Calculated properties

CuPSe (Pmn21) by revTPSS (remark: doubtful: it includes the strain energy of another functional's geometry) → heat of formation 0.04 eV/atom
tetragonal Co-Ni-Cd compound CoNiCd2 (#123) by RPA@PBEsol (remark: doubtful: it includes the strain energy of another functional's geometry) → heat of formation 0.19 eV/atom
trigonal TiPt2S3Se3 (#156) by r2SCAN+D3(BJ) → heat of formation -0.76 eV/atom
orthorhombic In4NP3 (#38) by r2SCAN meta-GGA → heat of formation -0.18 eV/atom